First-principles data

Within r²SCAN, Hf2Ti3Zn3 (space group Pmmm) is found to have an elastic constant (C44) of 81.9 GPa, an elastic constant (C55) of 92.0 GPa and an elastic constant (C66) of 50.9 GPa. Within r²SCAN, UCrB4 (space group Pbam) is found to have an elastic constant (C44) of 236 GPa, an elastic constant (C55) of 230 GPa and an elastic constant (C66) of 260 GPa.